Calculated properties

1. Mg2CdO3 in P-3m1, trigonal: r²SCAN epitaxial strain on 4H-SiC(0001) at the optimal symmetry-conserving lattice match 0.1 %, smallest commensurate supercell area on 4H-SiC(0001) with strain ≤ 2% 8 Å², ε_misfit on 4H-SiC(0001) (best simple match with symmetry retained) 0.1 %, misfit strain for the best simple match to 4H-SiC(0001) 0.1 %
2. Hf2GaC in P63/mmc: r²SCAN epitaxial strain on 4H-SiC(0001) at the optimal symmetry-conserving lattice match 6.1 %, smallest commensurate supercell area on 4H-SiC(0001) with strain ≤ 2% 172 Å², ε_misfit on 4H-SiC(0001) (best simple match with symmetry retained) 6.1 %, misfit strain for the best simple match to 4H-SiC(0001) 6.1 %
3. ordered Zr0.625Ti0.375N in R-3m, rhombohedral: r²SCAN epitaxial strain on 4H-SiC(0001) at the optimal symmetry-conserving lattice match 2.6 %, smallest commensurate supercell area on 4H-SiC(0001) with strain ≤ 2% 107 Å², ε_misfit on 4H-SiC(0001) (best simple match with symmetry retained) 2.6 %, misfit strain for the best simple match to 4H-SiC(0001) 2.6 %
4. Sc3AlO6 in R3: r²SCAN epitaxial strain on 4H-SiC(0001) at the optimal symmetry-conserving lattice match 2.6 %, smallest commensurate supercell area on 4H-SiC(0001) with strain ≤ 2% 197 Å², ε_misfit on 4H-SiC(0001) (best simple match with symmetry retained) 2.6 %, misfit strain for the best simple match to 4H-SiC(0001) 2.6 %